1. tetragonal CeCu2Si2 (I4/mmm): r2SCAN-L density of electronic states g(E) within roughly 0.2 eV on either side of the Fermi level 1.274 states/eV per atom
2. monoclinic W2Ru3Ni (Cm): r2SCAN+rVV10 theoretical electronic band gap 0.0 eV
3. orthorhombic Sc3SbIn2F14 (Imm2), at 15 GPa: CHGNet 0.3.0 (machine-learned potential) average volume per atom 13 Å³/atom
4. tetragonal CaAg2SnS4 (I-42m): PET-OMAD-S (machine-learned potential) softest optical mode frequency at q = 0 (negative if unstable) 31.69 cm-1
5. hexagonal tungsten mononitride (WN) (P63mc): GGA-PBEsol theoretical electronic band gap 0.0 eV
6. cubic MnCoPtAl (F-43m), +1% biaxial strain in the (110) plane: GGA-PBEsol average volume per atom 13 Å³/atom
7. YFeGa (P4/nmm), +2% biaxial strain in the (110) plane: LDA density of electronic states g(E) within roughly 0.2 eV on either side of the Fermi level 0.775 states/eV per atom
8. tetragonal ScOs2Ge2 (I4/mmm): MACE-MPA-0 (machine-learned potential) incompressibility 157 GPa
9. monoclinic BaLaFeAsO6 (Cm): GGA-PBEsol ΔHf -2.2 eV/atom
10. trigonal Co2NiPd3 (P3m1): PBEsol+DMFT largest long-lived d-shell local moment in the paramagnetic state 1.707 Bohr magnetons, maximum equal-time d-shell moment 1.942 Bohr magnetons, mass enhancement factor 3.462
11. tetragonal PdIrSi2 (P4mm): MACE-MPA-0 (machine-learned potential) (remark: without LO-TO splitting) highest Γ-point phonon frequency 335 cm-1
12. La4RhLi3 (Pmm2), on the lattice of La4RhCu3: GGA-PBEsol Debye temperature ΘD from the average sound velocity 115.5 K